Calculated properties

r2SCAN meta-GGA run on AuInSn₂ (P4mm) finished: heat of formation = 0.05 eV per atom
HSE06 hybrid DFT run on Ti₂AlN (R-3m) finished: heat of formation = -1.20 eV per atom
DFT (PBEsol) run on NaRa₂O₆Br (Fm-3m) finished: theoretical direct gap Eg,dir = 0.779 eV
DFT (PBEsol) run on calcium fluorotitanate (CaTiF₆) (Fm-3m) finished: theoretical direct gap Eg,dir = 4.822 eV
r2SCAN+D3(BJ)-ATM run on K₅LiO₂Po (P4/mmm) finished: εs = 7.0
MN12-SX run on ordered Sr₀.₅Ca₀.₅O (P4/mmm) finished: theoretical direct gap Eg,dir = 4.909 eV
AK13 run on RaBaSe₂ (R-3m) finished: mean electronic dielectric constant ε∞ = 4.147, long-wavelength index of refraction (isotropic average) = 2.036, signed birefringence (nε − nω) = 0.001
GW (G0W0 from HSE06) run on B3N2P (Imm2) finished: theoretical direct gap Eg,dir = 1.950 eV